{"compound": "copper", "space_group": "Fm-3m", "system": "brittle cleavage along a (111) sheet of Zr solutes occupying Cu lattice sites, 4.52 Zr atoms/nm² (1 per 4 primitive surface cells), charge-neutral supercell, cleaved between atomic layers 2.06 Å apart", "method": "RPBE on rescaled r2SCAN geometries", "remark": "the same calculation in r2SCAN missed its lab check", "change in the relaxed work of separation per Zr atom (its segregation energy from the crystal to the new surface, negative if it embrittles) [eV]": -0.37, "relative change in the relaxed work of separation (from the pure crystal's) [%]": -11.3}